Computed values

Zr5Pt3 in P63/mcm, r2SCAN structure | PBEsol | Fermi velocity averaged over the Fermi surface: 2.55 ×10⁵ m/s
Sn7Ir5 in I4mm, r2SCAN-relaxed structure | LAK | Fermi velocity averaged over the Fermi surface: 4.87 ×10⁵ m/s